harmonic free energies on r2SCAN+rVV10//rev-vdW-DF2 run on layer of Br adatoms on C54-TiSi2(131) with Si/Ti termination (lattice constants a < b < c), in-plane cell area 1.11 nm² (remark: not checked against measurements; rough, and ignores reactions) finished: equilibrium surface coverage at 200 °C under 10 Pa of Br2 = 8.1 per nm², equilibrium surface coverage at 300 °C under 10 Pa of Br2 = 8.1 per nm², equilibrium surface coverage at 400 °C under 10 Pa of Br2 = 8.1 per nm²
DFT (r2SCAN) run on HfZrO4 (space group Pc), N on O's site, an ordered alloy, in its lowest form at each charge (remark: not checked against measurements) finished: relaxation volume for q = -1, E_F at the VBM = 2.7 Å³, V_rel (q = -1, E_F = CBM) = 0.6 Å³, strain derivative of the defect formation energy, dE_f/dε, for biaxial tension in the (001) plane, q = -1, E_F at the VBM = -28 meV/%, strain sensitivity of the charged-state formation energy at the VBM, q = -1, uniaxial tensile stress along [100], signed per unit tensile strain = 18 meV/%
DFT (PBEsol) run on single Zr atom adsorbed on graphene (remark: the same calculation in r2SCAN+rVV10 missed its lab check on metal adatoms) finished: energy of adsorption from the free atom (negative for stable adsorption) = -2.494 eV
r2SCAN+rVV10 run on Gd-doped wurtzite Al0.67Sc0.33N with Gd on 4.17% of cation sites, fully relaxed, single Al30Sc16Gd2N48 SQS finished: mean Z*_⊥(Al), perpendicular to c = 2.65 e, mean Z*_zz of Al (z ∥ c) = 2.75 e, mean Z*_⊥(Sc), perpendicular to c = 3.02 e, mean Z*_zz of Sc (z ∥ c) = 3.27 e, mean Z*_⊥(Gd), perpendicular to c = 3.21 e, mean Z*_zz of Gd (z ∥ c) = 3.37 e
transition-state theory on rev-vdW-DF2//r2SCAN+rVV10 run on amorphous WO3 with 4.1 OH per nm² (a model of tungsten's native oxide), reaction O-H* + HfCp2Me2 → O-Hf(C5H5)2Me* + CH4 (HfCp2Me2 = bis(cyclopentadienyl)dimethylhafnium), 1.46 nm² cell, gas at 10 Pa (remark: this method missed its lab check on sticking probabilities; a lower path may exist; one patch of a glass that a learned potential made) finished: Arrhenius E_a of the reaction from the adsorbed state at 250 °C = 0.05 eV, log10 k_fwd (k_fwd in s⁻¹, adsorbed reactant) at 250 °C = 11.5, log10 of the rate constant of the reverse reaction in s⁻¹ at 250 °C = -10.1, log10 of the reaction probability at 250 °C = -0.1
r2SCAN+rVV10 run on amorphous SiO2 surface bearing 4.1 OH per square nanometre, etch step (*O)2SiF2 + HF(g) → (*O)SiF3 + *OH (HF breaking the Si-O back bond), initial bond lengths at one Si site: Si–F 1.58 and 1.58 Å, Si–O 1.59 and 1.61 Å, cell area 1.45 nm² (remark: one patch of a glass that a learned potential made; one site of one small amorphous model; the surface is metastable, as it has a lower form) finished: zero-point correction to the activation barrier from the adsorbed state = -0.08 eV, zero-point correction to the apparent activation barrier, measured from the separated reactants = 0.01 eV, ZPVE correction to the adsorption energy before reaction = 0.08 eV, zero-point contribution to the reaction energy, referenced to the separated reactants and taken to the product = 0.08 eV
PBE0-D3(BJ)//ωB97X-D3(BJ) run on the gas-phase dissociative ionization e⁻ + GeH2Et2 → GeHEt2 + H⁺ + 2 e⁻ (remark: not checked against measurements) finished: 0 K thermochemical threshold energy = 17.10 eV
rev-vdW-DF2 run on CHCHCCHCH/PtSi(011), Si-terminated, axes b < a < c (remark: this method missed its lab check) finished: formation energy referenced to gas-phase CH4 and H2 = 5.72 eV
r2SCAN+rVV10 run on free-standing ZrO2 slab (parent phase: polar orthorhombic Pca21, orientation: (010), cation layers: 8), polar along c, each face carrying 2 × 2 F in place of 2 O per 27 Å² (remark: not checked against measurements) finished: normalised mid-film polar displacement δ/δ_bulk along the bulk displacement direction = 76 %, modulus of the in-plane polar displacement u_IP (cations relative to anions, slab centre) = 0.219 Å, out-of-plane cation–anion polar displacement magnitude δ_⊥ at the film center = 0.000 Å
harmonic transition-state theory on RPBE//rev-vdW-DF2 run on reaction NH3* + Br* → NH2* + HBr* on the N/Ti-terminated TiN(100) surface (remark: freeing the products takes more than this barrier; a lower minimum lies just before the saddle; no saddle was found on the path; a reactant or product has no intact minimum) finished: log10(k_f/s⁻¹) at 200 °C, per site at unit coverages = -5.7, log10(k_f/s⁻¹) at 300 °C, per site at unit coverages = -2.2, log10(k_f/s⁻¹) at 400 °C, per site at unit coverages = 0.2
r2SCAN molecular dynamics run on Si(111) with singly terminated top-layer atoms (5.2 per nm² carrying F instead of H, any others keeping H), recoil ejection of SiF from the surface, whole SiF group kicked along the outward surface normal, 3 Si–Si bonds to the surface, group's Si atom 1.62 Å below the topmost atom, 1.15 nm² cell, 0 K (remark: not checked against measurements) finished: estimated outward kinetic energy of the ejected SiF after a recoil of 7.459 eV = 0.00 eV, estimated outward kinetic energy of the ejected SiF after a recoil of 7.869 eV = 0.43 eV, estimated outward kinetic energy of the ejected SiF after a recoil of 8.944 eV = 1.61 eV
hybrid DFT (HSE06) run on sinoite (Si2N2O), substitutional fluorine impurity at the oxygen site paired with a missing silicon atom (F_{O}–v_{Si}), charge -2, spin 1/2, about C1 symmetry, nucleus: Si with 3 N at 1.63 to 1.79 Å and 1 O at 1.66 Å, 4.46 Å from the atom with the most spin finished: spin-up minus spin-down electron count in the atom's Voronoi cell = 0.005 electrons, integrated s spin density inside the atomic PAW sphere = 0.001 electrons, N_p↑ − N_p↓ in the atom's PAW sphere = 0.002 electrons, integrated d spin density inside the atomic PAW sphere = 0.002 electrons